Computed values

| Compound | Symmetry | Case | Functional | Magnetic moment [μB/atom] |
|---|---|---|---|---|
| FeIn$_3$ | P4$_2$/mnm, #136 | using the RuIn$_3$ cell parameters | mBEEF | 0.5 |